We ran DFT (r2SCAN) on ErSc4SbAs4 (I4/m) and found that its B0 is 84 GPa.

We ran r²SCANh on diamond-cubic Ge (Fd-3m) and found that its net spin moment is 0.00 μ_B/atom.

When the (100) surface of Cu2WO4 (C2/c) (on: cation) is calculated with DFT (r2SCAN), the energy change upon CO adsorption on a metal or metalloid ion is -1.50 eV, the energy change upon H2O adsorption on a metal or metalloid ion is -0.65 eV and the CO adsorption energy minus H2O adsorption energy on a metal/metalloid cation is -0.85 eV.

When In2Ti4N3 (R-3m) is calculated with DFT (r2SCAN), the net spin moment is 0.00 μ_B/atom.

We ran DFT (r2SCAN) on Hf2Nb2Ge2C3 (P-3m1) and found that its ρ is 9.56 g cm⁻³, its energy of cohesion is 6.89 eV/atom and its N(EF) is 0.35 per eV per atom.

When Ca2Si3O8 (P21/c) is calculated with hybrid DFT (HSE06), the V/N is 14.0 A^3/atom.

We ran hybrid DFT (HSE06) on La2CoVO6 (P21/c) and found that its computed energy gap is 2.31 eV.

We ran OFR2 on cubic Zn3N2 and found that its V/N is 11.4 A^3/atom.

When LiMgBeAlTe4 (I-4) is calculated with hybrid DFT (HSE06), the computed energy gap is 2.98 eV.

When Ag2Cu2Te3I2 (P-3m1) is calculated with r²SCAN+rVV10, the heat of formation is 0.05 eV/atom.

We ran r²SCAN+rVV10 on ReBr4 (C2/m) and found that its largest atomic magnetic moment is 1.06 μ_B, its μ_0M_s is 0.00 T and its magnetic energy difference ΔE = E_other − EFM (lowest-energy other order) is -62 meV per magnetic atom.

We ran band alignment in G0W0 (on r²SCAN's bands) on the (001) surface plane of Sr4Sm4Ga3AlO16 (P-1) (against: CdTe) (remark: 4f levels left out) and found that its E_vac − E_VBM at the G0W0 level is 5.94 eV, its depth of the G0W0 quasiparticle conduction band edge below the vacuum level is -0.39 eV, its ΔEc relative to CdTe (G0W0, most stable surface) is 4.88 eV, its VBO for holes coming from CdTe (G₀W₀, most stable face) is -0.35 eV and its lower of the electron and hole barriers from CdTe (G0W0) is -0.35 eV.

When NaAlSe2 (I-42d) is calculated with hybrid DFT (HSE06), the computed direct band gap is 3.68 eV and the computed band gap in the presence of spin-orbit coupling is 3.62 eV.

When K2Pt3Sb3 (P63/mcm) is calculated with r²SCAN+rVV10, the heat of formation is -0.21 eV/atom.

We ran OFR2 on TaNiPd (P4/nmm) and found that its heat of formation is -0.38 eV/atom.

When the (0001) surface plane of V4Pt2C3 (P-3m1) is calculated with DFT (r2SCAN) (remark: on (0001), next to Pt), the dissociative adsorption barrier of gas-phase H2O (r2SCAN) is 1.23 eV, the r2SCAN E_act for H2O_ads dissociation is 1.53 eV, the transition-state (TS) energy for H2O splitting at the r2SCAN level is 1.23 eV and the r2SCAN energy of H2O fragments coadsorbed on neighboring sites is 0.82 eV.

We ran DFT (r2SCAN) on Ca4Nb2O9 (P21/c) and found that its heat of formation is -3.24 eV/atom.

We ran DFT (r2SCAN) on the (331) surface plane of AgAlCl4 (Cmmm) and found that its ionization energy is 7.04 eV.

When ZnAl3SnN5 (I-4) is calculated with DFT (r2SCAN), the B0 is 183 GPa.

When Ta48CrSi15 (P1) is calculated with DFT (r2SCAN), the shear modulus is 88 GPa and the Young modulus is 232 GPa.

We ran DFT (r2SCAN) on MgAl2ZrN4 (P-3m1) and found that its ρ is 4.19 g cm⁻³, its energy above the convex hull of competing phases is 177 meV per atom and its energy of cohesion is 5.66 eV/atom.

When Sr3Th6Sn2Bi3Sb4 (P31m) is calculated with r²SCAN+rVV10, the B0 is 58 GPa.

When the (010) surface plane of GaSiAs (Pmn21) is calculated with the study of adsorption in HSE06 (starting from r²SCAN's structures), the adsorption energy E_ads of O at the HSE06 level is 1.30 eV, the adsorption energy E_ads of S at the HSE06 level is 0.00 eV and the E_ads(O) − E_ads(S) (HSE06) is 1.30 eV.

When Ba4Zn4Ge19 (R3c) is calculated with SCAN, the net spin moment is 0.00 μ_B/atom.